Computed values

According to RPBE, Ir diffusion within the Σ5 symmetric tilt grain boundary with (310) boundary plane and [001] tilt axis in fcc Rh (remark: the same calculation in r2SCAN missed its lab check) has an energy difference between substitutional Ir and the most stable state of Ir there of 0.00 eV and an energy of interstitial or interstitialcy Ir above the most favourable Ir configuration there of 1.02 eV.